Formula & System & Functional & Remark & O 1s initial-state shift vs. the substrate line [eV] \\
\hline
α-cristobalite SiO2(101) with 2.4 OSiMe3 and 2.4 OH per nm² & O atom (in O3; bonded to O, and to Si of the surface) of reacted O3 (turned into CH3O3 (with CH3 from the slab, on Si)), coverage 0.61 per nm² & r2SCAN ΔSCF on r2SCAN+rVV10 geometries & its lab check passed, but had no case like this; one of several forms of this termination; other products may be lower & 1.02 \\